Simulation summary

When a sheet of MoSSe (P-3m1) (5 layers) is calculated with PBE+D3(BJ) (remark: doubtful), the CBM depth below vacuum is 4.57 eV.
When C2NbTi (10-10) (R-3m) (5.4 Å film) is calculated with PET-MAD-S 1.6 (machine-learned potential), the surface energy γ is 3.89 J m-2.
We ran PBEsol on rocksalt baria (110) (5.9 Å film) and found that its ionization potential is 2.53 eV. In the lab, BaO (Fm-3m) shows an ionisation energy of 5 eV (photoemission threshold).
When a N_P center (site 2 of 3) in AlAs2In5P4 (Cm) (1 in 12) is calculated with PET-OMat-S (machine-learned potential), the substitutional energy is 0.95 eV.
We ran r²SCAN+rVV10 on Ga3S2Se (C2/m) and found that its harmonic average of the effective mass of holes over crystal directions is 0.404 mₑ.
When a neutral P_As center (site 4 of 5) in As5In6P (Cm) (36-atom cell) is calculated with r2SCAN, the average outward displacement of the defect's nearest neighbors is -0.061 Å and the largest host-atom relaxation distance is 0.066 Å.
When MnPtSb (110) (F-43m) (6.6 Å film) is calculated with PBE (remark: doubtful), the DOS near E_F (about ±0.2 eV) is 0.345 states/eV per atom and the near-E_F spin polarization is 40.41 %.
We ran PBEsol on Mn2O3S (Pmc2_1) and found that its mean atomic volume is 12.1 Å³/atom.
We ran PBEsol on Hf2Zr3N5 (C2/m) and found that its DOS near E_F (about ±0.2 eV) is 0.324 states/eV per atom.
When an In_Ta center in 1T-tantalum(IV) selenide (under -3% of biaxial strain in the (0001) plane, 1 in 9) is calculated with PET-MAD-S 1.6 (machine-learned potential) (remark: doubtful: it includes the strain energy of another functional's geometry), the substitutional energy is 2.70 eV.
We ran PBEsol on a neutral Mo_Nb center in MoNbW (P3m1) (27-atom cell, from the pure elements) and found that its ΔE_f is 0.12 eV.
When BaNbO6SrTi (Pmmm) is calculated with PBE, the ΔE_f is -2.99 eV atom⁻¹.
We ran PBEsol on Ti substituting for Fe in rhombohedral BiFeO3 (R3c) (1 in 6) and found that its lattice parameter a is 5.564 Å, its cell parameter along the c axis is 13.66 Å, its avg. dopant–NN distance (6 neighbors) is 1.983 Å and its per-atom volume change ΔV/V_0 is 0.861 %.
When Mg7Zn (P-6m2) is calculated with PBE, the theoretical density is 2.256 g cm⁻³, the average nearest-neighbor distance is 3.099 Å, the lattice parameter a is 6.280 Å, the cell parameter along the c axis is 5.074 Å, the average distance between Mg and its 12 nearest neighbours is 3.131 Å and the average distance between Zn and its 12 nearest neighbours is 3.119 Å.
When ordered BaSe0.75S1.25 (P1) is calculated with LDA, the incompressibility is 43 GPa.
We ran r²SCAN+D3(BJ) on α-dibismuth tritelluride and found that its lattice parameter a is 4.394 Å, its cell parameter along the c axis is 31.35 Å, its theoretical density is 7.611 g cm⁻³, its average nearest-neighbor distance is 3.100 Å and its average layer-to-layer distance is 10.45 Å. In the lab, it shows a = 4.38 Å (trigonal) and a density of 7.7 g/cm³ (rhombohedral, 293 K).
When NiPdSi2 (100) (P2_1) (9.0 Å film) is calculated with PBEsol, the surface energy γ is 1.12 J m-2.
We ran PBE on a S_N center (site 2 of 2) in N3NbTa5 (Cm) (1 in 9) and found that its substitutional energy is 3.44 eV.
We ran LDA on a neutral Al_i center in ordered Ga0.5Al0.5N (Cm) (36-atom cell) (remark: doubtful) and found that its net spin magnetic moment per cell is 0.002 Bohr magnetons and its maximum spin magnetic moment on a single atom is 0.000 Bohr magnetons.
When Ge4Si2Ta3 (001) (C2) (13.4 Å film) is calculated with PET-OMat-S (machine-learned potential), the surface energy γ is 1.75 J m-2.
We ran PBE+D4 on a neutral La_Rb center in LaRbS2 (R-3m) (under -2% of biaxial strain in the (0001) plane, 28-atom cell, from the pure elements) (remark: doubtful: it includes the strain energy of another functional's geometry) and found that its ΔE_f is 0.34 eV.
When ordered In0.5Al0.5As (10-10) (P-3m1) (6.7 Å film) is calculated with PBEsol, the calculated electronic band gap is 0.00 eV.
We ran PBEsol on ordered In0.25Al0.75N (P3m1) and found that its calculated electronic band gap is 1.38 eV.
When rutile ZnF2 (P42/mnm) is calculated with r2SCAN, the calculated lowest direct bandgap is 4.199 eV. Measurements on it find a band gap of 7.0 eV.